According to r²SCAN+rVV10, the reaction MoCl5 → MoCl4* + Cl* at a full inhibitor layer of butanethiol (bound by BuSH + F* → C4H9S* + HF; 4.2 per nm²) on amorphous HfO<sub>2</sub> bearing 6.7 fluorine atoms per square nanometer (supercell area of 1.19 nm²) (remark: not checked against measurements; one patch of a glass that a learned potential made; the slab has a lower form) has a final-state energy with products adsorbed, relative to reactants at infinite separation of -1.59 eV.